Calculated properties

Within r2SCAN with spin–orbit coupling, ZrRh3B (Pm-3m, cubic) (remark: The undoped crystal's own electrons and holes change the coefficient by 10 μV/K or more up to 10²⁰ per cm³ at 300 K, up to 10²⁰ at 600 K and up to 10²¹ at 900 K, and the second set's often at heavier doping and lower temperature too. Those values, of which some even have their sign reversed, hang on the overlap, and on giving electrons and holes the same relaxation time. r2SCAN can close a real gap. HSE06 gives these bands no gap) is found to have a Seebeck coefficient at zero doping and 300 K with 1/τ(E) ∝ DOS(E) of 2 μV/K, a Seebeck coefficient at zero doping and 600 K with 1/τ(E) ∝ DOS(E) of 1 μV/K and a Seebeck coefficient at zero doping and 900 K with 1/τ(E) ∝ DOS(E) of -5 μV/K.
Within HSE06 with spin–orbit coupling, Ag2GeS3 (Cmc2_1, orthorhombic) is found to have a Seebeck coefficient at zero doping and 900 K with 1/τ(E) ∝ DOS(E) of -896 μV/K.